Simulation summary

According to RPBE, a (301) slab of tetragonal Pt4Au5 (I4/mmm, tetragonal) has a DFT-RPBE adsorption energy E_ads of O of 1.744 eV, a ΔE_ads(OOH) at the RPBE level of 4.01 eV and a RPBE-calculated ΔE_ads(O) − ΔE_ads(OOH) of -2.27 eV. According to RPBE, the (111) surface of LiScSb (P4/nmm) has a DFT-RPBE adsorption energy E_ads of O of -2.318 eV. At the RPBE level, the (0001) surface of 1T-NiTe2 (P-3m1) shows a DFT-RPBE adsorption energy E_ads of O of 1.854 eV, a ΔE_ads(OOH) at the RPBE level of 4.28 eV and a RPBE-calculated ΔE_ads(O) − ΔE_ads(OOH) of -2.42 eV. According to RPBE, a (010) slab of orthorhombic La7Pb3O2 (Cmmm, orthorhombic) has a DFT-RPBE adsorption energy E_ads of O of -1.35 eV, a DFT-RPBE adsorption energy E_ads of C of 2.83 eV and a carbon adsorption energy minus oxygen adsorption energy calculated with the RPBE functional of 4.18 eV. At the RPBE level, a (001) slab of C11b Hf2Cu shows a DFT-RPBE adsorption energy E_ads of O of -2.389 eV, a ΔE_ads(OOH) at the RPBE level of 3.45 eV and a RPBE-calculated ΔE_ads(O) − ΔE_ads(OOH) of -5.84 eV. According to RPBE, chalcopyrite TlCuSe2 (remark: relaxed again to a volume 9% larger than its try's) has a DFT-RPBE adsorption energy E_ads of O of 1.92 eV, a ΔE_ads(OH) at the RPBE level of 0.82 eV and a RPBE-calculated ΔE_ads(O) − ΔE_ads(OH) of 1.11 eV. At the RPBE level, the (11-20) surface of Ca9Si5 (P63/m) shows a DFT-RPBE adsorption energy E_ads of O of -2.23 eV. At the RPBE level, the (010) surface of Ti4TaIr (C2/m) shows a DFT-RPBE adsorption energy E_ads of O of -3.029 eV. According to RPBE, a (110) slab of cubic ScTaRu2 (Fm-3m, cubic) has a DFT-RPBE adsorption energy E_ads of O of -1.89 eV. At the RPBE level, a (001) slab of monoclinic Fe3ZnB2 (C2/m, monoclinic) shows a DFT-RPBE adsorption energy E_ads of O of -0.534 eV. According to RPBE, a (010) slab of orthorhombic TbY2Ni (Pnma, orthorhombic) has a DFT-RPBE adsorption energy E_ads of O of -3.292 eV. At the RPBE level, a (001) slab of orthorhombic Sr2Pt5Cu5 (Cmmm, orthorhombic) (slab: large) shows a DFT-RPBE adsorption energy E_ads of O of 0.22 eV. According to RPBE, a (11-21) slab of hexagonal dicobalt silicide (Co2Si) (P-62m, hexagonal) (slab: large) has a DFT-RPBE adsorption energy E_ads of O of -0.317 eV. At the RPBE level, a (001) slab of tetragonal Ti2TaMo2 (I4/mmm, tetragonal) (slab: large) shows a DFT-RPBE adsorption energy E_ads of O of -2.291 eV. According to RPBE, the (101) surface of Fe4Al3Si (I4/mmm) (slab: large) has a DFT-RPBE adsorption energy E_ads of O of -0.734 eV. At the RPBE level, a (0001) slab of hexagonal Ta3GaC2 (P6_3/mmc, hexagonal) (slab: large) shows a DFT-RPBE adsorption energy E_ads of O of -2.012 eV. According to RPBE, rhombohedral PdAg6 (R-3m, rhombohedral) has a DFT-RPBE adsorption energy E_ads of O of 2.03 eV. At the RPBE level, a (101) slab of monoclinic Ce2PbC2 (C2/c, monoclinic) shows a DFT-RPBE adsorption energy E_ads of O of -1.33 eV. At the RPBE level, a (001) slab of orthorhombic Mn8Si (Fmm2, orthorhombic) (remark: relaxed again to a volume 10% smaller than its try's) shows a DFT-RPBE adsorption energy E_ads of O of -1.409 eV. According to RPBE, a (111) slab of tetragonal lanthanum cobalt phosphide oxide (LaCoPO) (P4/nmm, tetragonal) has a DFT-RPBE adsorption energy E_ads of O of -1.24 eV, a DFT-RPBE adsorption energy E_ads of N of -1.05 eV and a nitrogen adsorption energy minus oxygen adsorption energy calculated with the RPBE functional of 0.19 eV. At the RPBE level, a (11-20) slab of trigonal PtSeS (P3m1, trigonal) shows a DFT-RPBE adsorption energy E_ads of O of 1.33 eV. At the RPBE level, a (151) slab of orthorhombic ZrZn2Ge2 (Cmcm, orthorhombic) shows a DFT-RPBE adsorption energy E_ads of O of -0.38 eV, a ΔE_ads(CO) at the RPBE level of -1.04 eV and a RPBE-calculated ΔE_ads(O) − ΔE_ads(CO) of 0.66 eV. According to RPBE, the (20-1) surface of Cu2TiTe3 (C2/m) has a DFT-RPBE adsorption energy E_ads of O of 0.417 eV, a ΔE_ads(OOH) at the RPBE level of 3.38 eV and a RPBE-calculated ΔE_ads(O) − ΔE_ads(OOH) of -2.96 eV. At the RPBE level, the (103) surface of CuHgTe2 (I-42d) (remark: relaxed again to a volume 14% larger than its try's) shows a DFT-RPBE adsorption energy E_ads of O of 1.91 eV, a ΔE_ads(CO) at the RPBE level of -0.32 eV and a RPBE-calculated ΔE_ads(O) − ΔE_ads(CO) of 2.23 eV.